DFT results

When the reaction O-H* + In(acac)3 → O-In(acac)2* + Hacac (first ligand exchange) on amorphous InGaZnO4 with 6.9 OH per nm² (1.16 nm² cell) is calculated with r²SCAN+rVV10 (remark: not checked against measurements; one patch of a glass that a learned potential made), the adsorption energy before reaction (negative if bound) is -1.97 eV, the reaction energy (from the separated reactants to the separated products) is -1.08 eV, the reaction energy (from the separated reactants to the adsorbed products, before desorption) is -1.40 eV and the desorption energy of the gaseous product is 0.31 eV.
When the etch step (*Ge)2(*GeH)SiH + H2O(g) → (*Ge)2SiH(OH) + *GeH2 (H2O breaking the Si-Ge dimer bond) on Si$_{0.5}$Ge$_{0.5}$(100)-(2×1) with one H per dimer atom (at a site where one Si atom starts bonded to H at 1.49, Ge at 2.38, Ge at 2.39, Ge at 2.44 Å, 1.22 nm² cell) is calculated with ωB97M-V//r²SCAN+rVV10 (remark: not checked against measurements; one random arrangement of the alloy), the adsorption energy before reaction (negative if bound) is -0.19 eV, the reaction energy (from the separated reactants to the product) is -0.75 eV and the reaction energy (from the separated reactants to the product, at the best site found) is -0.78 eV.
We ran r²SCAN+rVV10 on the reaction NH3(g) + H* → NH2* + H2(g) (exchange with a surface group; the molecule's H atom bonds to the surface group's H atom, and the rest of the molecule stays on the surface) at a surface Ga atom on otherwise unpassivated GaN(11-20) surface (1.14 nm² cell) (remark: not checked against measurements) and found that its adsorption energy before reaction (negative if bound) is -1.92 eV, its reaction energy (from the separated reactants to the separated products) is -0.16 eV, its reaction energy (from the separated reactants to the adsorbed products, before desorption) is -0.24 eV and its desorption energy of the gaseous product is 0.08 eV.
When the reaction AsH3(g) + CH3* → AsH2* + CH4(g) (exchange with a surface group; the molecule's H atom bonds to the surface group's C atom, and the rest of the molecule stays on the surface) at a surface Ga atom at the trench's edge on otherwise clean GaAs(001)-β2(2×4) surface (a neighbouring As bears H, 2.55 nm² cell) is calculated with rev-vdW-DF2//r²SCAN+rVV10 (remark: not checked against measurements), the adsorption energy before reaction (negative if bound) is -0.48 eV, the reaction energy (from the separated reactants to the separated products) is -0.32 eV, the reaction energy (from the separated reactants to the adsorbed products, before desorption) is -0.52 eV and the desorption energy of the gaseous product is 0.20 eV.
We ran HSE06-D3(BJ)//r²SCAN+rVV10 with a CCSD(T) cluster correction on the etch step (*Si)(*SiH)2SiH + HCl(g) → (*Si)(*SiH)SiHCl + *SiH2 (HCl breaking the Si-Si chain bond) on Si(110) with a single hydrogen atom chemisorbed on each first-layer silicon atom (1.25 nm² cell) (remark: not checked against measurements) and found that its adsorption energy before reaction (negative if bound) is -0.13 eV and its reaction energy (from the separated reactants to the product) is 0.13 eV.
We ran rev-vdW-DF2//r²SCAN+rVV10 on the reaction O-Hf(NEt2)3* + NH3 → O-Hf(NH2)(NEt2)2* + HNEt2 (co-reactant's ligand exchange; following O-H* + Hf(NEt2)4 → O-Hf(NEt2)3* + HNEt2; the grafted Hf is bonded to one O and one OH of the surface) on α-cristobalite SiO2(101) with 4.9 single silanols per nm² (1.63 nm² cell) (remark: not checked against measurements) and found that its adsorption energy before reaction (negative if bound) is -0.64 eV, its reaction energy (from the separated reactants to the separated products) is 0.29 eV, its reaction energy (from the separated reactants to the separated products, at the best site found) is -0.06 eV, its reaction energy (from the separated reactants to the adsorbed products, before desorption) is -0.04 eV and its desorption energy of the gaseous product is 0.33 eV.
We ran HSE06-D3(BJ)//r²SCAN+rVV10 on the reaction O-H* + HfCl4 → O-HfCl3* + HCl (first ligand exchange) on hydroxylated wurtzite ZnO(0001) surface with a bridging OH density of 5.6 nm⁻² (1.08 nm² cell) (remark: not checked against measurements; a more strongly bound state lies off this path; the polar slab has an unscreened field) and found that its adsorption energy before reaction (negative if bound) is -3.94 eV.
We ran ωB97M-V//r²SCAN+rVV10 with a CCSD(T) cluster correction on the reaction N-Zr(C5H5)(NMe2)2* + NH3 → N-Zr(C5H5)(NH2)(NMe2)* + HNMe2 (co-reactant's ligand exchange; following N-H* + ZrCp(NMe2)3 → N-Zr(C5H5)(NMe2)2* + HNMe2; the grafted Zr is bonded to one NH of the surface) on β-Si$_{3}$N$_{4}$ (0001) surface with NH$_{2}$ and NH densities of 6.0 and 6.0 nm⁻², respectively (1.50 nm² cell) (remark: not checked against measurements) and found that its adsorption energy before reaction (negative if bound) is -0.37 eV, its reaction energy (from the separated reactants to the separated products) is 0.21 eV, its reaction energy (from the separated reactants to the adsorbed products, before desorption) is 0.01 eV and its desorption energy of the gaseous product is 0.20 eV.
We ran RPBE//r²SCAN+rVV10 on the reaction Hf(NMe2)4 → Hf(NMe2)3* + NMe2* (dissociative adsorption) on clean (010) face of β-Ga$_{2}$O$_{3}$ (1.37 nm² cell) (remark: not checked against measurements) and found that its adsorption energy before reaction (negative if bound) is -1.26 eV, its reaction energy (from the separated reactants to the product) is -3.04 eV and its reaction energy (from the separated reactants to the product, at the best site found) is -3.17 eV.
When the reaction O-GaMe2* + H2O → O-GaMe(OH)* + CH4 (co-reactant's ligand exchange; following O-H* + GaMe3 → O-GaMe2* + CH4; the grafted Ga is bonded to one O and one OH of the surface) on bixbyite In$_{2}$O$_{3}$(111) with a bridging hydroxyl coverage of 3.4 OH/nm² (1.78 nm² cell) is calculated with ωB97M-V//r²SCAN+rVV10 (remark: not checked against measurements), the adsorption energy before reaction (negative if bound) is -1.08 eV, the reaction energy (from the separated reactants to the separated products) is -0.05 eV, the reaction energy (from the separated reactants to the separated products, at the best site found) is -1.06 eV, the reaction energy (from the separated reactants to the adsorbed products, before desorption) is -0.30 eV and the desorption energy of the gaseous product is 0.25 eV.
We ran HSE06-D3(BJ)//r²SCAN+rVV10 on the reaction GeH3CH3(g) → GeH2CH3* + H* (dissociative adsorption) at two bonded surface atoms (bare Ge and bare Ge) on otherwise H-terminated Ge(110) (1.36 nm² cell) (remark: not checked against measurements) and found that its adsorption energy before reaction (negative if bound) is -0.58 eV and its reaction energy (from the separated reactants to the product) is -1.87 eV.
We ran RPBE//r²SCAN+rVV10 on the reaction SiH2Cl2 → SiH2Cl* + Cl* (dissociative adsorption) on bare Mo(110) surface (1.12 nm² cell) (remark: not checked against measurements) and found that its adsorption energy before reaction (negative if bound) is -1.64 eV and its reaction energy (from the separated reactants to the product) is -2.50 eV.